r2SCAN predicts that rhombohedral La₂Sc₂Mg₁₅ (R3̄m, #166) has a calculated band gap Eg of 0.0 eV.

HSE06 gives monoclinic Y₂PtGe₂ (C2/m, #12) a calculated band gap Eg of 0.0 eV.

HSE06 predicts that cubic Cs₂MoCl₆ (Fm3̄m, #225) has a calculated band gap Eg of 1.5 eV.

GW (G0W0 from r²SCAN) predicts that orthorhombic MnAlF₅ (Cmcm, #63) has a calculated band gap Eg of 8.6 eV.

HSE06 predicts that monoclinic Cs₂Rh₂NpS₆ (C2/m, #12) has a calculated band gap Eg of 2.1 eV.

HSE06 gives PbTiO3 (P21/c) a calculated band gap Eg of 3.1 eV.

r2SCAN gives hexagonal BaY₄Si₃O₁₃ (P6₃, #173) a calculated band gap Eg of 5.2 eV.

HSE06 predicts that orthorhombic BaSnO₃ (Pnma, #62) has a calculated band gap Eg of 4.0 eV. In experiments on BaSnO3 (perovskite, Pm-3m), the band gap is 3.1 eV.